Calculations on the reaction Mo(CO)6 → Mo(CO)5* + CO at a full inhibitor layer of HCOOH (bound by HCOOH + OH* → CHO2* + H2O; 4.5 per nm²), less one molecule per cell, on amorphous Al2O3 with 7.2 OH per nm² (1.11 nm² cell) with rev-vdW-DF2//r²SCAN+rVV10 (remark: not checked against measurements; one patch of a glass that a learned potential made; the slab has a lower form) yield an apparent activation energy relative to the separated reactants of 1.03 eV, an E_a from the adsorbed state of 1.52 eV, a final-state energy with products adsorbed, relative to reactants at infinite separation of 0.89 eV and a ΔE, separated reactants → separated products of 1.04 eV.